compound, space group, case, theory, result
SnGeO4, Cm, -, MACE-MPA-0 (machine-learned potential), formation energy from the elements -1.64 eV atom⁻¹
Fr3RbCu4, #47, -, DFT (PBEsol), theoretical band-gap energy 0.00 eV
LaMnSbO6, #149, "(0001) in-plane biaxial strain of +2%, no out-of-plane cell relaxation", DFT (PBEsol), mean NN distance 1.994 Å; minimum first-shell coordination distance d_min of Mn 1.923 Å; maximum distance from Mn to its first-shell neighbors 1.923 Å
InGa4AlN6, #143, -0.5% [0001] uniaxial strain, DFT (LDA), energy relative to the unstrained structure 0.301 meV atom⁻¹; applied uniaxial stress (σ > 0 for tension) -1.574 GPa